Calculated properties

crystal & space group & system & theory & remark & isotropic ²⁹Si hyperfine coupling a [MHz] & axial ²⁹Si hyperfine coupling b (A∥ = a + 2b) [MHz] \\
\hline
diamond cubic Si & Fd-3m, #227 & carbon interstitial defect, charge -1, spin 1/2, about Cs symmetry, nucleus: Si with 4 Si at 2.32 to 2.36 Å, 3.68 Å from the atom with the most spin, mean of 2 alike & r2SCAN on HSE06 geometries & the isotropic part lacks core polarization & -22.0 & -2.65 \\